Formula & Symmetry & Theory & Remark & Result \\
\hline
tetragonal SiS$_{2}$(310) & I-42d & r2SCAN & - & surface energy 0.69 J/m² \\
Si/Sn$_{0.125}$Si$_{0.875}$ heterostructure, strained to Ge (001) & - & HSE06+SOC & - & conduction band offset (Sn0.125Si0.875 relative to Si) 0.286 eV; valence band offset (Si relative to Sn0.125Si0.875) -0.121 eV; calculated bandgap of Si 0.469 eV \\
P4/mmm PdHg(110) on P-6m2 WC(10-11) & - & r2SCAN+rVV10 & - & work of separation per unit area 2.97 J/m²; minimum atom–atom distance between film and substrate 2.21 Å; contact potential 0.223 eV \\
Im-3m Nb(100) on C2/m In2Ge2O7(010), fit 2 & - & r2SCAN+rVV10 & this method failed a lab check: work of separation & work of separation per unit area 2.96 J/m² \\
I-42d CuGaTe2(110) on Fm-3m PbS(110) & - & r2SCAN+rVV10 & - & work of separation per unit area 0.852 J/m²; minimum atom–atom distance between film and substrate 2.28 Å; interfacial dipole shift 0.707 eV \\
GaSb(110) (F-43m) on top of Ba$_{3}$W$_{2}$O$_{9}$(01-12) (R-3c) & - & r2SCAN+rVV10 & - & work of separation per unit area 0.491 J/m²; minimum atom–atom distance between film and substrate 2.05 Å; interfacial dipole shift 1.25 eV \\
ML MoSSe (S side down)/graphite interface & - & r2SCAN+rVV10 & - & unrelaxed separation energy per unit area 0.325 J/m²; height of the monolayer above the substrate surface 3.49 Å; WF of the contact 4.26 eV; vacuum level (VL) shift due to the added sheet -0.371 eV \\
LaBi(100) (Fm-3m) on top of MgF$_{2}$(100) (P4$_{2}$/mnm) & - & r2SCAN+rVV10 & this method failed a lab check: work of separation & work of separation per unit area 0.763 J/m² \\
P6222 NbGe2(10-10) on P4mm BaTiO3(110) & - & r2SCAN+rVV10 & - & minimum atom–atom distance between film and substrate 1.89 Å; interfacial dipole shift -0.128 eV \\
InOCl/SiH vdW heterojunction & - & r2SCAN+rVV10 with HSE06 band edges & - & conduction band offset (InOCl relative to SiH) -1.83 eV \\
NbRuSb(110) (F-43m)/CdF$_{2}$(110) (Fm-3m) stack & - & r2SCAN+rVV10 with HSE06 band edges & - & valence band offset (NbRuSb relative to CdF$_{2}$) 4.60 eV; conduction band offset (NbRuSb relative to CdF$_{2}$) 0.369 eV \\
TiS$_{3}$(001) (P2$_{1}$/m) on top of BaSnO$_{3}$(110) (Pm-3m) & - & r2SCAN+rVV10 & - & work of separation per unit area 0.433 J/m²; minimum atom–atom distance between film and substrate 2.91 Å; interfacial dipole shift -0.243 eV \\